Simulation summary

Compound  Functional  E − E_initial [eV]
Si: silicon with 2 Pd and 1 H added, in charge state −1, structure 857d51  Ours   (PBEsol)  -0.35